Simulation summary

Sc2CN (space group P4/mmm) by r²SCAN => DOS within ~0.4 eV of E_F 0.410 states/eV per atom
Ag5Pb2O6 (space group P-31m), Bi atom occupying a Pb lattice site, 1 out of 4 by r²SCAN+SOC => DOS within ~0.4 eV of E_F 0.064 states/eV per atom
NiCu2Zn (space group P4/mmm), neutral Cu vacancy, 32-site supercell by r²SCAN => DOS within ~0.4 eV of E_F 0.300 states/eV per atom
La2AuAgAl6 (space group Cmm2), In atom occupying an Al lattice site (next to 1 Ag and 4 Al), 1 out of 18 by GGA-PBEsol => DOS within ~0.4 eV of E_F 0.289 states/eV per atom
cubic Laves phase ZrW2 by r²SCAN => DOS within ~0.4 eV of E_F 0.441 states/eV per atom
CuGa2SiN4 (space group P-6m2), neutral Si vacancy, 32-site supercell by GGA-PBE (remark: doubtful: the cell isn't fully relaxed) => DOS within ~0.4 eV of E_F 0.401 states/eV per atom
HfMoN2 (space group P-6m2), Zr atom occupying a Hf lattice site, 25% Zr substitution by r²SCAN (remark: doubtful: differences from other cells or methods may come from unequal k-meshes, smearings or other settings) => DOS within ~0.4 eV of E_F 0.503 states/eV per atom
W2NiAl5 (space group P4/mmm), neutral Al vacancy (next to 6 Al, 2 Ni and 4 W), 32-atom cell by GGA-PBEsol (remark: doubtful) => DOS within ~0.4 eV of E_F 0.645 states/eV per atom, net μ_spin per cell 0.006 μ_B